According to WC, cubic ZrBaO3 in Pm-3m (P = 8 GPa, relaxed from Amm2) has an enthalpy relative to the Pm-3m phase of 0.00 meV/atom. At the revPBE+D3(BJ) level, SnSrO3 in Cmcm (pressure: 7.5 GPa) (remark: doubtful: it includes the strain energy of another functional's geometry) shows an enthalpy relative to the Pm-3m phase of -54.53 meV/atom. At the DFT (PBEsol) level, AlYS3 in R-3c (pressure: 2.5 GPa) shows an enthalpy relative to the Pm-3m phase of -341.9 meV/atom. At the DFT (PBE) level, AlLaO3 in Imma (pressure: 9 GPa) (remark: doubtful: it includes the strain energy of another functional's geometry) shows an enthalpy relative to the Pm-3m phase of -1.67 meV/atom. According to DFT (PBE), HgCsBr3 in Amm2 (pressure: 0.5 GPa) has an enthalpy relative to the Pm-3m phase of -1.75 meV/atom. At the DFT (PBEsol) level, SrZrO3 in P4mm (at 5 GPa) shows an enthalpy relative to the Pm-3m phase of -4.55 meV/atom. According to revPBE, tetragonal TiBaO3 in P4mm (pressure: 4 GPa) has an enthalpy relative to the Pm-3m phase of -7.09 meV/atom.